1. o-HfO2 (Pca2_1), defect pair of a substitutional Al impurity at the Hf site and a substitutional N impurity at the O site, charge -1, spin 1/2, on the O site with 3 Hf at a mean 2.10 Å, about C1 symmetry, nucleus: O with 3 Hf at 2.02 to 2.10 Å, 2.9 Å from the atom with the most spin: PBEsol on HSE06 geometries (remark: the electron may be partly the host's own) Fermi contact hyperfine coupling a_iso of ¹⁷O -5.79 MHz, ¹⁷O anisotropic HFCC A_aniso (A∥ = A_iso + 2A_aniso) -3.17 MHz, spin density integrated over the atom's Voronoi cell 0.020 electrons
2. atomic N adsorbed on α-cristobalite SiO2(101) with 4.9 Si-H per nm², coverage of 0.61 nm⁻²: r²SCAN+rVV10 (remark: not checked against measurements; at best metastable, as a reacted form is lower in r2SCAN+rVV10; a bond of the surface opens) E_ad (negative values indicate attraction to the surface) -0.33 eV, binding energy relative to ½ N2 (negative = more stable than ½ N2) 4.46 eV